Simulation summary

Formula; Symmetry; Case; Method; Remark; Result
VSnSe4; P2/m; -; BEEF-vdW; -; net spin moment 0.2 μB/atom
strontium platinum silicide SrPt3Si2; P63/mmc; neutral V_{Sr}, 36-atom cell; MS-PBEl; doubtful; DOS within ~0.4 eV of E_F 0.417 states/eV per atom